Computed values

[HSE06] orthorhombic Hf0.5Zr0.5O2(100) film on an amorphous SiO2 substrate, added F atom (bonded to 1 Si at 1.68 Å, 1 Hf at 2.35 Å and 1 Zr at 2.37 Å; 0.2 Å into the orthorhombic Hf0.5Zr0.5O2 from the interface) at an O vacancy with added 2 F (charge +2; 0.3 Å into the orthorhombic Hf0.5Zr0.5O2 from the interface) in a stack (remark: one small model of the interface; the alloy is an ordered stand-in; the defect has rebonded away from its first site): ground-state IAO charge of F = -0.48 e